DFT results

[r2SCAN molecular dynamics] O/Ru(0001) at a coverage of 5.3 atoms/nm², recoil ejection of Ru from the surface, Ru kicked along the outward surface normal with 11.19 eV, bonded by 9 Ru-Ru and 2 Ru-O bonds, 1.21 Å beneath the topmost atom, 0.76 nm² supercell, T = 0 K, single trajectory: backward pull on the Ru atom 13.1 fs into the trajectory = 4.88 eV/Å, backward pull on the Ru atom 24.27 fs into the trajectory = 2.16 eV/Å, backward pull on the Ru atom 38.78 fs into the trajectory = 2.05 eV/Å, backward pull on the Ru atom 51.82 fs into the trajectory = 2.55 eV/Å, backward pull on the Ru atom 69.2 fs into the trajectory = 2.36 eV/Å, backward pull on the Ru atom 87.2 fs into the trajectory = 2.56 eV/Å